Computed values

Crystal & Functional & Result \\
\hline
O adsorbed on monolayer Pt on Pd(111) & BEEF-vdW (Quantum ESPRESSO) & O adsorption energy at 1/4 ML -1.04 eV; O adsorption energy from 1/4 to 1/2 ML -0.457 eV; O adsorption energy from 1/2 to 1 ML 0.533 eV; upright O vibration at 1/4 ML 432 cm⁻¹ \\
+8%-strained aluminum (111) surface with adsorbed O atoms & PET-MAD (a learned potential) & O adsorption energy at 1/4 ML -5.36 eV; O adsorption energy from 1/4 to 1/2 ML -5.81 eV; O adsorption energy from 1/2 to 1 ML -6.43 eV; upright O vibration at 1/4 ML 349 cm⁻¹ \\
oxygen on a monolayer of Al on Pt(111) & the mean of r²SCAN and BEEF-vdW & O adsorption energy at 1/4 ML -4.70 eV; O adsorption energy from 1/4 to 1/2 ML -5.02 eV; O adsorption energy from 1/2 to 1 ML -5.53 eV; change in work function at 1/4 ML 0.17 eV; upright O vibration at 1/4 ML 445 cm⁻¹; energy of swapping the top two layers under oxygen 1.3 eV/atom \\
oxygen on a monolayer of Pt on Os on Ru(0001) at +6% strain & the mean of r²SCAN and BEEF-vdW & O adsorption energy at 1/4 ML -0.884 eV; O adsorption energy from 1/4 to 1/2 ML -0.556 eV; O adsorption energy from 1/2 to 1 ML 0.444 eV; upright O vibration at 1/4 ML 410 cm⁻¹; energy of swapping the top two layers under oxygen 0.017 eV/atom \\
oxygen adsorbed on a single atomic layer of iridium over cadmium on silver (111) & BEEF-vdW (Quantum ESPRESSO) & O adsorption energy at 1/4 ML -2.64 eV; O adsorption energy from 1/4 to 1/2 ML -1.76 eV; O adsorption energy from 1/2 to 1 ML -1.36 eV; change in work function at 1/4 ML 0.19 eV; upright O vibration at 1/4 ML 375 cm⁻¹ \\
chemisorbed O on 1 ML Al/V(110) strained by -0.6% & the mean of r²SCAN and BEEF-vdW & O adsorption energy at 1/4 ML -4.10 eV; O adsorption energy from 1/4 to 1/2 ML -4.03 eV; O adsorption energy from 1/2 to 1 ML -4.45 eV; change in work function at 1/4 ML 0.44 eV; upright O vibration at 1/4 ML 439 cm⁻¹; energy of swapping the top two layers under oxygen 0.20 eV/atom \\
oxygen adsorbed on Re(0001) with a subsurface Cu layer & the mean of r²SCAN and BEEF-vdW & O adsorption energy at 1/4 ML -3.57 eV; O adsorption energy from 1/4 to 1/2 ML -3.53 eV; O adsorption energy from 1/2 to 1 ML -3.04 eV; change in work function at 1/4 ML -0.13 eV; upright O vibration at 1/4 ML 511 cm⁻¹; energy of swapping the top two layers under oxygen -0.072 eV/atom \\
-1%-strained tantalum (110) surface with adsorbed O atoms & PET-MAD (a learned potential) & O adsorption energy at 1/4 ML -6.31 eV; O adsorption energy from 1/4 to 1/2 ML -5.77 eV; O adsorption energy from 1/2 to 1 ML -4.93 eV; upright O vibration at 1/4 ML 527 cm⁻¹ \\
oxygen on Ag(111) at +1.5% strain & PET-MAD (a learned potential) & O adsorption energy at 1/4 ML -1.52 eV; O adsorption energy from 1/4 to 1/2 ML -0.314 eV; O adsorption energy from 1/2 to 1 ML 1.02 eV; upright O vibration at 1/4 ML 352 cm⁻¹ \\
+6.5%-strained rhenium (0001) surface with adsorbed O atoms & HSE06 (our DFT code) & O adsorption energy at 1/4 ML -4.12 eV; change in work function at 1/4 ML -0.08 eV \\
oxygen adsorbed on Ir(111) with a subsurface Os layer & the mean of r²SCAN and BEEF-vdW & O adsorption energy at 1/4 ML -1.45 eV; O adsorption energy from 1/4 to 1/2 ML -1.12 eV; O adsorption energy from 1/2 to 1 ML -0.159 eV; change in work function at 1/4 ML 0.46 eV; upright O vibration at 1/4 ML 493 cm⁻¹; energy of swapping the top two layers under oxygen -0.047 eV/atom \\
chemisorbed O on 1 ML Co/Ru(0001) strained by -4.8% & the mean of r²SCAN and BEEF-vdW & O adsorption energy at 1/4 ML -2.88 eV; O adsorption energy from 1/2 to 1 ML -1.71 eV; change in work function at 1/4 ML 0.56 eV; energy of swapping the top two layers under oxygen 0.14 eV/atom \\